Simulation summary

crystal	space group	case	functional	remark	calculated band gap [eV]	experiment
GeSi15	P3m1	+2.4% shear strain between [0001] and [11-20]	GFN1-xTB (tight binding)	-	0.23	-
V2S3Se	-	isolated sheet, biaxial in-plane strain ε = +1%	r2SCAN meta-GGA	-	0.48	-
3C-SiC	-	-	GW (G0W0@PBE)	-	2.22	band gap 2.3 eV (3C, indirect)
CoPtSi4	I4_1/amd	-	DFT-LDA	-	0.00	-
Sb4Se3Te3	-	isolated sheet	LAK	-	0.94	-
BaSrTi2O6	Pm	biaxial ε∥ = +0.8%, (100) plane	DFT (PBEsol)	-	1.84	Ba0.5Sr0.5TiO3 (alloy, Pm-3m): optical gap 3.2 eV (film, spin-coated at 8000 rpm on Si(100), annealed 850 C, reflectance Tauc plot)
AgAuBr2	P3m1	-	DFT-LDA	doubtful: the gap is so narrow that the bands may be crossed or inverted	0.03	-
WMoTe4	P-6m2	at 3 GPa	r2SCAN+rVV10	-	0.73	-